Computed values

formula & case & method & remark & C_Q (e²qQ/h) of ¹⁷O [MHz] \\
\hline
amorphous form of InGaZnO4 & O atom (bonded to 1 In, 1 Ga and 2 Zn; 2.87 Å from the defect) at an O vacancy (charge 0; the missing O was bonded to 1 In, 1 Ga and 2 Zn; nearest metals Ga at 1.5 Å, Zn at 1.7 Å, In at 2.3 Å, Zn at 2.6 Å and Zn at 3.3 Å) & LAK on r2SCAN geometries & such values missed their lab check; a learned potential made the glass & 1.26 \\